First-principles data

| Compound | Space group | System | Theory | Remark | Result |
|---|---|---|---|---|---|
| melt-quenched amorphous InGaZnO4 (quench rate 3 K/ps) | - | O atom (bonded to 1 In, 1 Ga and 2 Zn; 3.20 Å from the defect) at interstitial H (charge -1; as a hydroxyl; nearest metals Zn at 2.3 Å, Zn at 2.6 Å, Zn at 2.6 Å, In at 2.7 Å and Zn at 2.9 Å) | r2SCAN meta-GGA | such values missed their lab check; a learned potential made the glass; metals trap two of the electrons, and in HSE06 such forms are almost never as stable as charge +1; includes a lasting rearrangement of the glass | ¹⁷O C_Q 3.19 MHz; asymmetry parameter of the nuclear quadrupole interaction 0.65 |
| the reaction Ta(CH3)Br4* + H* → TaBr4* + CH4* on Al-terminated Al3Ta(110) | - | - | rev-vdW-DF2 | - | tantalum-carbon distance in the activated complex (bond being broken) 2.47 Å; dTS(C-H), forming bond 1.38 Å; magnitude of the imaginary vibrational wavenumber at the saddle point, slab kept rigid 754 cm-1; total net Bader charge of the adsorbed species in the TS geometry -1.78 e; ZPE difference between transition state and initial state 0.02 eV |
| SiMe3F adsorbed on α-quartz SiO2(0001) with 9.7 geminal silanols per nm² | - | not dissociated, surface concentration 0.70E14 cm-2 | r²SCAN+rVV10 | - | q_ads (Bader, net) 0.00 e; vacuum level shift ΔE_vac due to adsorption -0.47 eV |
| the gas-phase dissociative electron attachment e⁻ + TeO2(OH)2 → TeO2(OH) + OH⁻ | - | - | B2GP-PLYP-D3(BJ)//ωB97X-D3(BJ) | not checked against measurements | thermochemical threshold at 0 K 1.06 eV |
| amorphous In-Ga-Zn oxide (In:Ga:Zn = 3:1:2) | - | Zn atom (bonded to 4 O at 1.90 to 1.99 Å), defect-free, quenched sample 6 | LAK on r²SCAN geometries | such values missed their lab check; a learned potential made the glass; the sign means little, as η is near 1 | electric quadrupole interaction constant C_Q(⁶⁷Zn) 15.6 MHz |
| clean Pt(111) surface | - | reaction SiMe3(NMe2) → SiMe3* + NMe2* (SiMe3(NMe2) = (dimethylamino)trimethylsilane), 1.07 nm² surface unit cell, gas-phase pressure of 10 Pa | transition-state theory on rev-vdW-DF2//r²SCAN+rVV10 | this method missed its lab check on sticking probabilities; its electronic state is in doubt; with estimated vibrations | log k (base 10, k in s⁻¹) for the surface reaction from the adsorbed state at 250 °C 2.8 |
| monoclinic Ga2O3 | - | Sb at the Ga position, octahedrally coordinated Ga site, q = +2, defect density 1e20 cm⁻³, without phonon-carrier scattering, orientation-averaged | r²SCAN + T-matrix and Boltzmann transport | this method missed its lab check on dopants that give free carriers | κL (300 K, defect mass perturbation only) 17.8 W/m·K |
| gas-phase dissociation V(O)Me → VMe + O | - | - | PBE0-D3(BJ)//ωB97X-D3(BJ) | not checked against measurements | D_0 6.14 eV |
| corundum (Al2O3) | - | complex of C at the Al position and an O monovacancy, charge 0, spin 1/2, about C1 symmetry, nucleus: O with 1 C at 1.47 Å and 3 Al at 1.90 to 2.21 Å, 1.47 Å from the atom with the most spin | PBEsol on HSE06 geometries | this charge is never the stable one | isotropic ¹⁷O HFCC -5.38 MHz; ¹⁷O anisotropic hfi parameter (A∥ − a)/2 -9.16 MHz; oxygen-17 quadrupole coupling constant (QCC) -7.17 MHz; Voronoi atomic spin population ρ 0.051 electrons |
| rutile TiO2 with 2 Al for Ti and 1 O vacancy in 8 formula units | - | lowest arrangement found, (110) film clamped to the lattice of SnO2, space group P1, the ideal rutile cell's axes a ≤ b, single domain at 0 K and fixed strain | DFT (PBEsol) | the same calculation in r2SCAN+rVV10 missed its lab check; the cell is polar, so this may be a frozen ferroelectric's response; r2SCAN+rVV10 missed a lab check of how strain shifts anatase's soft mode; undoped rutile TiO2 comes out much too soft | induced OOP polarization at 1 MV/cm (dielectrically softer sense) 5.16 μC cm⁻²; capacitive energy density at 1 MV/cm (E ⊥ film plane, softer bias direction) 2.54 J/cm³ |
| niobium- and nitrogen-doped tetragonal HfO2 (space group P42/nmc) with Nb on 3.12% of the cation sites and N on 1.56% of the anion sites | - | no applied stress, one SQS realization with cell contents Hf31NbO63N | r²SCAN+rVV10 | - | calculated density 10.464 g/cc; effective frequency of the polar phonons 149 cm-1 |
| InLuPd | No. 189 | - | r²SCAN+SOC + Boltzmann transport | the same calculation in r2SCAN missed its lab check | electron mean free path in the a direction at 295 K, as the ρλ product over the electron-phonon resistivity 4.09 nm; electron mean free path λ along c at 295 K, from the ρλ product and the phonon-limited resistivity 3.53 nm; current-weighted electron MFP along a at 295 K 5.38 nm; c-axis electron mean free path at 295 K (current-weighted average) 4.16 nm |
| Pca2₁ Hf0.5Zr0.5O2 with 12.5% Nb on cation sites and 6.25% N on anion sites | - | zero stress, single Hf14Zr14Nb4O60N4 SQS cell, homogeneous polarization switching with polar and spacer layers interchanged | r2SCAN meta-GGA | the same calculation in r2SCAN+rVV10 missed its lab check; another path to the same state is lower; real films switch at far lower fields | forward-switching intrinsic Ec, from the steepest gradient of the energy–polarization path 13.0 MV/cm; intrinsic switching field from the maximum slope of the energy path, backward 8.4 MV/cm |
| an isolated pair of neutral F and In atoms | - | lowest electronic state found, the interaction energy over the bare nuclei's repulsion | scalar-relativistic r²SCAN | not checked against measurements | interatomic screening function at 0.5 Å separation 0.0696; interatomic screening function at 0.6 Å separation 0.0466; interatomic screening function at 0.7 Å separation 0.0319; interatomic screening function at 0.8 Å separation 0.0223; interatomic screening function at 0.9 Å separation 0.0158; interatomic screening function at 1 Å separation 0.0111 |
| solid C12H27S3Sb (SMILES CC(C)(C)[S][Sb]([S]C(C)(C)C)[S]C(C)(C)C) | - | molecular crystal, space group P63, 2 formula units per primitive cell, an ordered model of a disordered crystal | rev-vdW-DF2 | - | mean distance between bonded antimony and sulfur atoms 2.475 Å; min. intermol. Sb-S dist. 3.83 Å; closest intermolecular H···H contact 2.15 Å; min. intermol. S-H dist. 2.95 Å |
| dissociation of surface-bound cyclo[C(CH2CH3)CH2CH2CH2CH2] into cyclo[C(CH2CH3)CH2CH2CH2CH]* and H* on NiSi2(111) terminated by Si | - | - | harmonic transition-state theory on rev-vdW-DF2 | this method missed its lab check on barriers | log10 of the forward rate constant in s⁻¹ at 200 °C -0.5; log10 of the forward rate constant in s⁻¹ at 300 °C 2.0; log10 of the forward rate constant in s⁻¹ at 400 °C 3.7; log10 of the reverse reaction rate per site in s⁻¹ at unit coverages and 300 °C 4.3 |
| p(2×1)-O/Mo(110) (0.5 ML, threefold hollow) | - | O atom (bonded to C, and to 2 Mo of the surface) of intact adsorbed acetone, areal coverage of 0.89 per square nanometer | PBEsol ΔSCF on r²SCAN+rVV10 geometries | not checked against measurements | core-level O 1s binding-energy shift (relative to O bonded to C in gaseous acetone, after adding the adsorbate-free surface's work function) 0.01 eV |
| C2 adsorbed on the Ru(10-11) surface | - | - | rev-vdW-DF2 | - | shortest C-Ru distance (adsorbate C, surface Ru) 2.04 Å; C–C bond distance in the adsorbate 1.40 Å |
| gaseous Sc(SiMe3)Cl2 | - | name: dichloro(trimethylsilyl)scandium | ωB97M-V without VV10//ωB97X-D3(BJ) | - | net dipole moment 1.12 D |
| (Al_Ga + F) near the a-SiO2/a-InGaZnO4 interface (model 2) | - | d_int = 2.3 Å (in a-InGaZnO4, from interface #1) | HSE06 hybrid DFT | one site in one model; its depth differs with its charge | net spin polarization N↑ − N↓ in charge state +1 0.00 μB |
| atomic S adsorbed on bare CoSi2(111), ending in a Si-Co-Si trilayer | - | surface concentration 0.91E14 cm-2 | rev-vdW-DF2 | a bond of the surface opens | shortest adsorbate–surface S–Si distance 2.35 Å |
| amorphous In-Zn-O with In:Zn = 1:3 | - | O atom (bonded to 1 In and 3 Zn at 1.92 to 2.18 Å), undefected host, quenched structure no. 1 | r²SCAN with semicore states | such values missed their lab check; a learned potential made the glass | ¹⁷O C_Q 3.47 MHz |
| t-ZrO2 (112) slab in vacuum (P42/nmc, 7 cation layers) | - | 3.6 x 3.6 x 5.2 Å reference cell for hkl, uncovered surfaces | HSE06 on r²SCAN+rVV10 geometries | this method missed its lab check; the k-mesh can miss a band edge | mean bulk-based ionization potential (IP) of the top and bottom surfaces 7.87 eV |
| one F atom replacing one O atom in amorphous In-Ga oxide (In:Ga atomic ratio 1:2) | - | site: O, original bond lengths: O–Ga 1.89 and 2.10 Å, O–In 2.21 and 2.24 Å | HISS | a learned potential made the glass; not checked against measurements; one site in one model | V_O filling energy per ½F2 (charge 0 vacant, +1 occupied, εF at the CBM, negative if energy is released) -4.80 eV; V_O filling energy per ½F2 (charge +2 vacant, +1 occupied, εF at the CBM, negative if energy is released) -5.14 eV |